DFT results

Task: estimate the PET-OMat, harmonic, on a structure that the potential relaxed and DFT didn't result for Sr3Mo2Al3 (space group No. 25).
Answer: lowest Γ-point optical phonon frequency from a machine-learned potential (negative if imaginary) -39 cm^-1, highest Γ-point phonon frequency without LO-TO splitting (machine-learning potential) 506 cm^-1, lowest phonon frequency at cell-doubling wavevectors from a machine-learning potential (negative if imaginary) -138 cm^-1, frequency of the most unstable phonon mode with a machine-learned interatomic potential (negative, or 0 if all modes are stable) -138 cm^-1 and maximum phonon frequency (machine-learning potential) 510 cm^-1

Q: What does r2SCAN+rVV10 give for Zn4PF5 (space group No. 140)?
A: The D_calc is 5.18 g/cm³, the decomposition energy (negative if stable) is 175 meV per atom, the E_coh per atom is 3.32 eV/atom and the DOS at the Fermi level is 0.06 per eV per atom.

Q: What does r2SCAN+U give for Ba2NiPdO5 (space group No. 1)?
A: The mean atomic volume is 16 Å³/atom.

Task: estimate the G0W0 from r2SCAN result for NaLiB4O7 (lithium sodium tetraborate) (space group No. 43).
Answer: smallest direct quasiparticle gap from G0W0 on top of r2SCAN 9.58 eV and G₀W₀/r²SCAN gap difference E_g(direct) − E_g(fundamental) 0.00 eV

Task: estimate the r2SCAN result for the (011) facet of CoSi (cobalt monosilicide) (space group No. 62).
Answer: surface energy γ 2.1 J m⁻²

Q: What does r2SCAN+rVV10 give for InAlNbSe5 (space group No. 5)?
A: The formation energy is -0.9 eV/atom.

Task: estimate the r2SCAN+U result for Mn3CrO6 (space group No. 206).
Answer: E(lowest collinear) − E(noncollinear) 0.8 meV per magnetic atom, energy gain of noncollinear order at fixed geometry 0.0 meV per magnetic atom, energy gain of the lowest magnetic state found (collinear or noncollinear) over the trial's own order 0.8 meV per magnetic atom, ∠(S_i, S_j) for the closest spins that are neither parallel nor antiparallel 35 deg, net magnetisation per magnetic atom with non-collinear spins allowed 0.00 μ_B and magnetisation with non-collinear order allowed 0.00 T

Task: estimate the r2SCAN result for BaLa5Ir3 (space group No. 156).
Answer: mean atomic volume 35 Å³/atom

Q: What does r2SCAN give for Nb2PdSn2 (space group No. 53)?
A: The calculated energy gap is 0.0 eV.

Task: estimate the r2SCAN+U result for K2V3O8 (space group No. 100) (remark: the magnetic order is undecided).
Answer: net spin moment 0.1 μB/atom

Task: estimate the r2SCAN+rVV10 result for the (100) surface of Y4Sb3As (space group Pm-3m).
Answer: surface energy γ 0.7 J m⁻²

Q: What does r2SCAN give for Sc2TiSi3 (space group No. 63)?
A: The D_calc is 3.63 g/cm³, the decomposition energy (negative if stable) is 27 meV per atom, the E_coh per atom is 5.27 eV/atom and the DOS at the Fermi level is 0.42 per eV per atom.